Simulation summary

[r²SCAN] Ba2AlTeO6 (R-3m): cell volume per atom = 14 Å^3/atom
[r²SCAN] orthorhombic SrPt3O6 (Cmmm): cell volume per atom = 12 Å^3/atom
[r²SCAN] tetragonal VCr3 (P4/mmm): cell volume per atom = 13 Å^3/atom
[r²SCAN] tetragonal Fe3Ni4Ga (I4/mmm): cell volume per atom = 11 Å^3/atom
[r²SCAN+rVV10] Rb3Na2Cl3F2 (I4/mmm): cell volume per atom = 26 Å^3/atom
[r²SCAN] NpGa4 (Imma): cell volume per atom = 19 Å^3/atom
[r²SCAN+rVV10] TlBr4 (C2/m): cell volume per atom = 38 Å^3/atom
[r²SCAN] Y2PdAu3 (Pmm2): cell volume per atom = 22 Å^3/atom
[r²SCAN] tetragonal La2TiPd4Sb3 (P-4m2): cell volume per atom = 22 Å^3/atom
[r²SCAN] cubic La12MgNi6 (Im-3): cell volume per atom = 28 Å^3/atom
[r²SCAN] hexagonal CaLa5 (P-62m): cell volume per atom = 39 Å^3/atom
[r²SCAN+U] Cr2TaO6 (P-31m): cell volume per atom = 10 Å^3/atom